Simulation summary

RuCo$_{5}$ (Amm2, orthorhombic), (100) plane strained biaxially by +3% / WC / density of states within about 0.2 eV of the Fermi level: 1.160 states/eV per atom / spin polarisation near the Fermi level: -11.65 % / largest spin moment on one atom: 1.733 μB
SnZrSSe$_{3}$ (P3m1, trigonal), fixed SnGeSSe$_{3}$ cell / PBE0 / calculated band gap: 1.53 eV
Ta$_{2}$O$_{5}$ (Cmmm, orthorhombic), (001) plane strained biaxially by -1.2% / HSE06@PBE / calculated band gap: 3.97 eV [measured: unstrained Ta2O5 (phase not stated): band gap 4.0 eV]
TiVO$_{4}$ (I$\bar{4}$m2, tetragonal), +1% strain applied along the [001] axis / PBE+U / density of states within about 0.2 eV of the Fermi level: 0.602 states/eV per atom / spin polarisation near the Fermi level: 100 % / largest spin moment on one atom: 1.123 μB
ordered MoTe$_{1.5}$S$_{0.5}$, nanosheet, isotropic in-plane strain of +1.2% / Stillinger-Weber (force field) (remark: without LO-TO splitting) / highest zone-center phonon frequency: 456 cm⁻¹
ordered Sb$_{0.5}$P$_{1.5}$Al (P3m1, trigonal) / PBEsol (remark: without LO-TO splitting) / highest zone-center phonon frequency: 452 cm⁻¹
Ni4SiPd3 (Pm), spins ferromagnetic / r²SCAN / calculated band gap: 0.00 eV
TaV$_{2}$MoS$_{6}$ (R3, rhombohedral) / MS2 (remark: not the ground state; doubtful) / net magnetic moment: 0.32 μB per atom
Ta$_{3}$Nb$_{4}$Ru$_{7}$ (P4mm, tetragonal), (001) plane strained biaxially by +0.75% / PBE / volume: 16.1 Å³ per atom
ordered InTe$_{0.5}$Se$_{0.5}$ (Cm, monoclinic), +1.12% [001]/[010] shear strain / SevenNet-l3i5+D3(BJ) (machine-learned potential) / energy relative to the unstrained cell: 0.174 meV/atom / shear stress: 0.154 GPa
kesterite-type Cu$_{2}$ZnSnS$_{4}$ / AM05 / calculated smallest direct gap: 0.369 eV
wurtzite AlN (P63mc), on the lattice of GaN / SevenNet-0 (machine-learned potential) / lowest optical phonon at the zone centre (negative if imaginary): 229.8 cm⁻¹